Br3CaCl3SbTl (space group No. 1) by PET-OMAD-S (machine-learned potential) -> bulk modulus 15 GPa